Computed values

With BLYP, we obtain for V6IrRh [Pm-3, no. 200] (remark: doubtful: it includes the strain energy of another functional's geometry) a ΔE_mix vs. Pm-3n V3Ir and Pm-3n V3Rh of -1.182 meV/atom.